Computed values

Formula; Space group; Case; Method; Remark; Surface energy [J/m²]
Ga2S4Sr; Cccm; (011)-oriented surface; r2SCAN+rVV10; -; 0.41
Ba3SnO5; I4/mcm; (301) surface; r2SCAN; may be polar; 0.67
AlFe6Ga2; P-3m1; (01-13)-oriented surface; r2SCAN; -; 1.81
Ga2Se2Te; I41md; (100)-oriented surface; r2SCAN; -; 0.49
CuRbTe2; P21/c; (111)-oriented surface; r2SCAN+rVV10; -; 0.26
Hf6NZr3; Cmc21; (010)-oriented surface; r2SCAN; -; 1.99
MnNbP; Pnma; (112)-oriented surface; r2SCAN; -; 1.88
B2HfRu; Pnma; (111)-oriented surface; r2SCAN; -; 2.77
VZn6; R-3; (10-11)-oriented surface; r2SCAN+rVV10; -; 1.32
Co3GeNb2; P63/mmc; (10-12)-oriented surface, no spin; PBEsol; -; 2.65
GaHgSbTe; R3m; (11-20)-oriented surface; r2SCAN; -; 0.29
Al3FeSi2; Pbcn; (100)-oriented surface, no spin; r2SCAN; -; 1.42
O4SiTh; P21/c; (130)-oriented surface; r2SCAN; -; 1.00
P; C2/m; (20-1)-oriented surface; r2SCAN+rVV10; perhaps lowered by a distortion; 0.14
Ag5Li2Mg2; P-1; (1-11)-oriented surface; r2SCAN; -; 0.88
Bi4Pb5; C2/m; (021)-oriented surface; r2SCAN+rVV10; perhaps lowered by a distortion; 0.44